DFT results

compound	space group	case	functional	enthalpy of formation [eV per atom]
SnSi2GeO8	P-4m2	1 + 1 superlattice	PBEsol	-2.1